DFT results

- TiAl<sub>3</sub> (I4/mmm), vacancy-mediated migration of Na, substituting for Al, as a complex with a vacant Al site: r2SCAN transition-state sodium magnetic moment 0.0 μB, defect relaxation volume in the saddle-point configuration 7.5 Å3, minimum Na-Al distance at the transition state 2.77 Å, minimum Na-Ti distance at the transition state 2.86 Å
- interstitial H in amorphous InGaZnO4 (cooled at 3 K/ps), 168-atom sample no. 5: HISS + transition-state theory with r2SCAN prefactors (remark: a learned potential made the glass; the activation energy is too high, to judge by measurements) E<sub>a</sub> from an Arrhenius fit of the defect diffusivity over 100–400 °C, charge state +1 1.06 eV, log10 of the Arrhenius prefactor of the diffusivity in cm²/s for charge +1 between 100 and 400 °C -1.6
- Pd3B (Pnma): optB88-vdW//rev-vdW-DF2 (remark: not checked against measurements; counts from a falsely ferromagnetic state of an element) ΔG<sub>f</sub>(200 °C), harmonic approximation -0.251 eV/atom, ΔG<sub>f</sub>(300 °C), harmonic approximation -0.254 eV/atom, ΔG<sub>f</sub>(400 °C), harmonic approximation -0.257 eV/atom
- Ru(0001), with a quarter layer of O in hcp hollows (2×2), reaction Hf(NEtMe)4 → C12H31HfN4* + H* (by C-H scission, on the surface's metal atoms; Hf(NEtMe)4 = tetrakis(ethylmethylamido)hafnium), 1.01 nm² cell: RPBE//r2SCAN+rVV10 (remark: r2SCAN+rVV10 missed its lab check on barriers; crowded by its periodic images) ΔE‡ (from the adsorbed state) 0.13 eV, ΔE‡ relative to the separated reactants 1.55 eV
- CH<sub>3</sub>C(CH)CH<sub>2</sub> on the (321) surface of molybdenum: optB88-vdW//rev-vdW-DF2 (remark: the same calculation in rev-vdW-DF2 missed its lab check) E<sub>form</sub> using CH<sub>4</sub> gas and H<sub>2</sub> gas as references 2.00 eV
- Co substituting for Si at the (110) twin boundary in MnP-type NiSi, 1.47 solute atoms per nm²: r2SCAN nearest-neighbour Co–Si spacing (minimum) 2.32 Å, nearest-neighbour Co–Ni spacing (minimum) 2.43 Å, Bader partial charge on the Co solute 0.09 e, dilation normal to the GB plane relative to the clean GB -0.05 Å, Co impurity moment 1.57 μB
- Th at the Σ5 (210)[001] symmetric tilt grain boundary in fcc Ir, one solute atom per 0.83 nm²: PBEsol (remark: the same calculation in r2SCAN missed its lab check) minimum segregation energy over all sites, relative to a substitutional site in bulk Ir (negative if bound) -3.00 eV
- removal of one neutral oxygen atom from Ir(O)H<sub>2</sub>⁺ in vacuum to leave IrH<sub>2</sub>⁺: ωB97M-V//ωB97X-D3(BJ) (remark: not checked against measurements) energy change on dissociation at 0 K 3.99 eV
- ZrSi<sub>2</sub> (Cmcm), off-center O on the Si site, Si 4c site with nearest-neighbor Si at 2.39 Å: PBEsol + defect scattering theory (remark: not checked against measurements) Δρ<sub>0</sub>,avg/c in the dilute limit 50.5 μΩ cm per at.%
- DB_N (Si–N–Si site) in the vicinity of the SiO<sub>2</sub>-on-Si<sub>3</sub>N<sub>4</sub> interface, 4.9 Å into the amorphous Si3N4 from interface 1, total charge 0, reaction: N-H → bare N + H on a nearby anion: r2SCAN + harmonic transition-state theory (remark: one path at one site in one model; only H's modes are counted; no tunnelling; not checked against measurements) deuterium kinetic isotope effect (k<sub>H</sub>/k<sub>D</sub>) on the forward rate constant at 125 °C 3.4, deuterium kinetic isotope effect (k<sub>H</sub>/k<sub>D</sub>) on the forward rate constant at 400 °C 2.3, hydrogen/deuterium rate ratio of the back reaction at 125 °C 3.6, hydrogen/deuterium rate ratio of the back reaction at 400 °C 2.3
- Mo<sub>8</sub>O<sub>23</sub> (P2/c): optB88-vdW//rev-vdW-DF2 (remark: not checked against measurements) enthalpy of formation -2.16 eV/atom [lab value: formation enthalpy = -5823.8 kJ/mol (298 K)]
- alpha-quartz SiO<sub>2</sub> (P3<sub>2</sub>21), H<sub>i</sub>-O<sub>i</sub> complex, defect charge of -1: r2SCAN (remark: such values missed their lab check; the frozen core may make Si's shifts 10 to 20% too large) initial-state Si 2p core-level binding energy shift relative to the pristine crystal for an atom 1.3 Å from the defect center -1.60 eV, initial-state Si 2p core-level binding energy shift relative to the pristine crystal for an atom 2.3 Å from the defect center -1.48 eV, initial-state Si 2p core-level binding energy shift relative to the pristine crystal for an atom 3.4 Å from the defect center -0.56 eV, initial-state Si 2p core-level binding energy shift relative to the pristine crystal for an atom 3.8 Å from the defect center -1.26 eV, initial-state Si 2p core-level binding energy shift relative to the pristine crystal for an atom 3.9 Å from the defect center -0.48 eV
- monoclinic Ga<sub>2</sub>O<sub>3</sub>, point defect Mn<sub>Ga</sub>, charge 0, spin 2, on the Ga site with 6 O at a mean 2.00 Å, about C1 symmetry, nucleus: Ga with 4 O at 1.83 to 1.87 Å, 3.28 Å from the atom with the most spin, mean of 2 alike: HSE06 nuclear quadrupole coupling constant (NQCC) of gallium-69 14.8 MHz, η<sub>EFG</sub> 0.78, spin density integrated over the atom's Voronoi cell 0.003 electrons, local s-channel spin population (PAW-sphere projection) 0.001 electrons, p-projected spin magnetization within the atom's PAW sphere 0.002 electrons
- gaseous GeCl3(OEt)⁻, doublet, anion of: trichloro(ethoxy)germane: ωB97X-D3(BJ) net Hirshfeld charge on the Ge atom 0.29 e, minimum Hirshfeld charge on a single Cl atom -0.36 e, highest q<sub>Hirshfeld</sub> among the Cl atoms -0.28 e, Hirshfeld group charge q(OEt) -0.31 e, Hirshfeld ρ<sub>s</sub>(Ge) 0.43, least positive Hirshfeld spin population of any chlorine atom 0.09
- the gas-phase ligand exchange Ta(CH3)3Cl2 + BH3 → TaH(CH3)2Cl2 + BH2CH3: collision theory for hard spheres 5 Å across (remark: not checked against measurements; no saddle was found, and the real rate may be far lower) upper bound on log10(k<sub>∞</sub>/cm³ molecule⁻¹ s⁻¹) at 100 °C -9.2, upper bound on log10(k<sub>∞</sub>/cm³ molecule⁻¹ s⁻¹) at 200 °C -9.2, upper bound on log10(k<sub>∞</sub>/cm³ molecule⁻¹ s⁻¹) at 300 °C -9.1, upper bound on log10(k<sub>∞</sub>/cm³ molecule⁻¹ s⁻¹) at 400 °C -9.1
- AlH<sub>3</sub>(N(CH<sub>3</sub>)<sub>3</sub>)(ads) → AlH<sub>2</sub>(N(CH<sub>3</sub>)<sub>3</sub>)(ads) + H(ads) on W(110): rev-vdW-DF2 (remark: this method missed its lab check; it probably has a faster way to split) energy barrier for the surface reaction from the adsorbed initial state 0.09 eV, transition-state energy relative to the gas-phase reactant -3.74 eV
- diffusion of the interstitial O along the (211) twin boundary in θ-CuAl2: PBEsol (remark: not checked against measurements) diffusion barrier along [01-1] 1.54 eV, migration energy in the plane, orthogonal to [01-1] 1.54 eV, minimum migration barrier over directions, relative to the bulk value 0.36 eV, migration barrier in the easiest direction minus the bulk's, plus the segregation energy -0.05 eV
- CoSi<sub>2</sub> deposition on silicon-terminated CoSi<sub>2</sub>(111) by thermal ALD with alternating exposures to Co(C5H7O2)3 (first) and Si<sub>3</sub>H<sub>8</sub>, doses: 10 Pa for 2 s then 100 Pa for 10 s, with 5 s purges, acac: acetylacetonate: a mean-field microkinetic model on RPBE//rev-vdW-DF2 (worse than guessing on published processes) (remark: this model missed its lab check; growth from the precursor alone may be false; the model has no sink for the precursor's carbon, so any that stays limits growth; no growth of CoSi2; that may be false, as this functional puts deposition too far uphill) net Co deposition per ALD cycle at 100 °C 0.00 atoms/nm², net Si deposition per ALD cycle at 100 °C 0.00 atoms/nm², net Co deposition per ALD cycle at 200 °C 0.00 atoms/nm², net Si deposition per ALD cycle at 200 °C 0.00 atoms/nm², net Co deposition per ALD cycle at 300 °C 0.00 atoms/nm², net Si deposition per ALD cycle at 300 °C 0.00 atoms/nm²
- gas-phase DEA reaction CHCl<sub>2</sub>Br + e⁻ → CCl<sub>2</sub>Br + H⁻: r2SCAN-D4//ωB97X-D3(BJ) (remark: not checked against measurements) thermochemical onset at 0 K 3.02 eV
- hydrogenated amorphous carbon (a-C:H) with 36% H (modelled as C96H54), one CO molecule, at one cell's bottleneck, in a ring of 17 C atoms, centred 1.63 Å from the nearest atom of the undisturbed glass, closest contact O to H 2.03 Å, at the transition state: r2SCAN+rVV10 (remark: the glass is a bond-switching model; for the intact gas, which may also react with the glass) q<sub>Bader</sub>(molecule) -0.13 e, length of the intramolecular bond (r<sub>intra</sub>) 1.148 Å, greatest distance moved by any atom of the glass 0.59 Å, glass strain energy 0.69 eV
- sapphire (Al<sub>2</sub>O<sub>3</sub>), point defect H<sub>i</sub>, charge state -1, free-carrier scattering neglected, defect concentration 1 × 10²⁰ cm⁻³: r2SCAN + T-matrix and Boltzmann transport (remark: this method missed its lab check on dopants that give free carriers; the defect's scattering is probably a little low) κ<sub>lat</sub> perpendicular to c at 300 K 33.4 W/m·K, lattice thermal conductivity along the c axis at 300 K 34.6 W/m·K
- one Pt atom on substrate-free graphene with a V<sub>6</sub> hole (one C6 ring removed) and one F attached to each of its 6 rim atoms: RPBE on r2SCAN+rVV10 geometries (remark: the same calculation in r2SCAN+rVV10 missed its lab check; a lower state that displaces an atom of the sheet isn't counted) E<sub>b</sub> at the lowest-energy site, relative to the free atom (positive = bound) 1.51 eV, lowest-energy-site energy with respect to an adatom on the pristine monolayer -0.42 eV
- Si(100)(2×1) with two Cl atoms per dimer (one on each Si), etch step (*Si)2CCl2 + HCl(g) → (*Si)CHCl2 + *SiCl (HCl breaking the C-Si back bond; once the site has reacted with 1 Cl2; C in place of the reacting Si atom), 1.18 nm² slab model: r2SCAN+rVV10 (remark: includes the strain of a crowded layer) d(C–H) of the new bond in the product 1.09 Å, d(Si–Cl) of the new bond in the product 2.07 Å
- rutile TiO2, (100) film strained 25% of the way to the lattice of SnO2, space group Pnn2, the ideal rutile cell's axes, single domain at 0 K and fixed strain: r2SCAN+rVV10 with PBEsol's Born charges and ε∞ (remark: this method missed its lab check; functionals disagree on how polar it is; the cell is polar, so this may be a frozen ferroelectric's response; undoped rutile TiO2 comes out much too soft) out-of-plane dielectric constant between fields of ±1 MV/cm 287, out-of-plane polarization change ΔP<sub>⊥</sub> under an applied field of 1 MV/cm 25.29 μC/cm², stored energy density at an out-of-plane field of 1 MV/cm 11.45 J/cm³
- reaction Ir(CH3C(O)CHC(CH2)O)(CO)2* → Ir(CO)2* + CH3C(O)CHC(CH2)O* on Si-terminated IrSi(011) (axes b < a < c): harmonic transition-state theory on RPBE//rev-vdW-DF2 log10(k<sub>rev</sub>/s⁻¹) at 300 °C, per site at unit coverages 2.5
- LuPdIn (P-62m): TASK (remark: not checked against measurements) total Fermi surface area, summed over both spins 19.6 Å⁻², ⟨v<sub>F</sub>⟩ 5.99 ×10⁵ m/s, electronic density of states at the Fermi energy, N(E<sub>F</sub>) 0.596 states/(eV atom)
- layered hexagonal AlN alloyed with Ca and Ta (8.33% and 4.17% of the cation sublattice, respectively), flat layers imposed, cell and ions relaxed to zero stress, single Al<sub>42</sub>Ca<sub>4</sub>Ta<sub>2</sub>N<sub>48</sub> SQS cell: HSE06 on r2SCAN+rVV10 geometries (remark: not checked against measurements) valence-band maximum relative to that of the wurtzite phase, aligned at the anions 0.52 eV, ΔE<sub>c</sub> relative to wurtzite (anion-aligned) -0.36 eV
- TiSi2 (Fddd), Fe on Si's site, with a the shortest axis and c the longest: RPBE μ_Fe of the defect atom (local, > 0 if aligned with the cell moment) 2.33 μB
- gas-phase dissociative ionization e⁻ + MeSO3H → CH2SO2OH + H⁺ + 2 e⁻, parent molecule: methanesulfonic acid: ωB97M-V//ωB97X-D3(BJ) (remark: not checked against measurements) thermochemical onset at 0 K 17.91 eV
- wurtzite GaN, B<sub>Ga</sub>-N<sub>i</sub> complex, charge -1, atom: B with 4 N at 1.44 to 1.70 Å, part of the defect: r2SCAN ΔSCF (remark: such values missed their lab check, which had only other elements) B 1s core-level binding energy shift relative to substitutional B on the Ga site in charge state 0 -1.49 eV, initial-state component of the B 1s XPS chemical shift, referenced to boron substituting for gallium in the 0 charge state -1.60 eV, B 1s XPS shift due to final-state effects (referenced to boron substituting for gallium in the 0 charge state) 0.11 eV
- monoclinic ZrO2 (P21/c), vacancy of O next to a vacancy of Zr, in its lowest form at each charge: r2SCAN (remark: its two charges lie on unlike sites or axes; not checked against measurements) transition level ε(2-/3-) measured from the VBM 4.13 eV, shift per unit pressure of the (-2/-3) defect level measured from the valence band edge, E<sub>T</sub> − E<sub>V</sub> 26 meV/GPa, pressure coefficient of E<sub>C</sub> − ε(-2/-3) -25 meV/GPa
- amorphous TiO2 with 4.1 OH per nm², reaction C4H9S* → C4H8 + S* + H* at a full inhibitor layer of butanethiol (bound by BuSH + OH* → C4H9S* + H2O; 2.7 per nm²), 1.46 nm² cell: r2SCAN+rVV10 (remark: one patch of a glass that a learned potential made) H–O separation at the saddle point for the bond that forms 1.29 Å, S–C separation at the saddle point for the bond that breaks 2.53 Å, C–H separation at the saddle point for the bond that breaks 1.31 Å, lower limit of the transition-state imaginary frequency 1004 cm-1